Computed values

Au2Ba5NPd [No. 36] by r²SCAN → electron occupation of the 2p subshell per nitrogen atom 4.7, normalized first moment of the occupied N 2p projected density of states about EF -1.71 eV